DFT-PBEsol run on ScInN2 (space group P4/mmm) finished: electron band mass = 0.11 m_0
DFT-PBE run on tetragonal MoSiAs (space group #129), on the lattice of TaSiAs finished: mean density of states in a window of roughly ±0.2 eV centred on E_F = 0.638 states/eV per atom
DFT-HSE06 run on trigonal Ga2InN3 (space group #156), on the lattice of InAl2N3 finished: calculated energy gap = 1.79 eV
MACE-MPA-0 (machine-learned potential) run on trigonal Ga2Ni (space group #164), on the lattice of NiAl2 (remark: without LO-TO splitting) finished: highest phonon wavenumber at q = 0 (without LO–TO splitting) = 224 1/cm